{"formula": "ScGaN2", "sg": "R-3m, No. 166", "xc": "DFT (PBEsol)", "effective mass of electrons [m_0]": 0.49}